Computed values

- WMo(100) surface (#12), 4.4 Å slab: vdW-DF-cx electronic DOS in a window of about ±0.2 eV centered on the Fermi energy 0.999 states/eV per atom
- zinc-blende iron mononitride(110) surface (#216), 10.5 Å slab: DFT-PBE electronic DOS in a window of about ±0.2 eV centered on the Fermi energy 0.695 states/eV per atom
- L12 TiPt$_3$: DFT (LDA) electronic DOS in a window of about ±0.2 eV centered on the Fermi energy 0.445 states/eV per atom, mean carrier speed at the Fermi energy 2.509 10⁵ m/s
- hcp Ag (P63/mmc): SCC-DFTB (tight binding) electronic DOS in a window of about ±0.2 eV centered on the Fermi energy 0.354 states/eV per atom, mean carrier speed at the Fermi energy 11.11 10⁵ m/s
- TaN (P63/mmc): DFT-PBE electronic DOS in a window of about ±0.2 eV centered on the Fermi energy 0.234 states/eV per atom, mean carrier speed at the Fermi energy 5.388 10⁵ m/s
- RuCoAl$_2$(110) surface (#123), 10.3 Å slab: PW91 electronic DOS in a window of about ±0.2 eV centered on the Fermi energy 0.777 states/eV per atom
- PtPdGe$_2$ (#31): DFT-PBE electronic DOS in a window of about ±0.2 eV centered on the Fermi energy 0.255 states/eV per atom
- NiAs-type vanadium phosphide(10$\bar{1}$0) surface, 5.3 Å slab: DFT-PBE electronic DOS in a window of about ±0.2 eV centered on the Fermi energy 0.971 states/eV per atom
- yttrium monochloride (#166): r2SCAN+D3(BJ) electronic DOS in a window of about ±0.2 eV centered on the Fermi energy 1.811 states/eV per atom, mean carrier speed at the Fermi energy 0.958 10⁵ m/s
- Li3In (Fm-3m), (110) surface, 9.4 Å film: RPBE (remark: doubtful) electronic DOS in a window of about ±0.2 eV centered on the Fermi energy 0.443 states/eV per atom
- CuAl2-type Ta2Ni (I4/mcm), (101) surface, 9.6 Å film: optB88-vdW electronic DOS in a window of about ±0.2 eV centered on the Fermi energy 1.100 states/eV per atom
- HfTa$_2$C$_3$(110) surface (#139), 9.0 Å slab: DFT-PBE electronic DOS in a window of about ±0.2 eV centered on the Fermi energy 0.217 states/eV per atom